DFT results

## Mo/Cu(111) (single adatom, 1.5% biaxial compression)
transition-state theory on PBEsol with r²SCAN+rVV10's prefactor results
remark: not checked against measurements; only a scale, as the barrier is under 3 kT
hopping rate per path in the easiest direction at 25 °C: 5.6e+11 s⁻¹
hopping rate per path in the easiest direction at 100 °C: 6.5e+11 s⁻¹
hopping rate per path in the easiest direction at 250 °C: 7.7e+11 s⁻¹
hopping rate per path in the easiest direction at 400 °C: 8.5e+11 s⁻¹

## bare β-Si<sub>3</sub>N<sub>4</sub> (0001) surface, surface N atom (bonded to Si, and to W of the adsorbate; 0.1 Å below the adsorbate-free surface's top heavy atom) beside reacted WF6 (split into F4W (on N and Si) and 2 × F (on Si)), areal coverage of 0.67 per square nanometer
HSE06 ΔSCF on r²SCAN+rVV10 geometries results
remark: its lab check passed, but had no case like this; the surface is metastable, as it has a lower form; other products may be lower; less sure, as electrons probably drifted into a level that the hole pulls down
N 1s core-electron binding energy (CEBE) from the adsorbate-free substrate's vacuum level on a scale anchored to one measured line: 404.67 eV
ΔBE(N 1s) vs. the substrate peak: 2.01 eV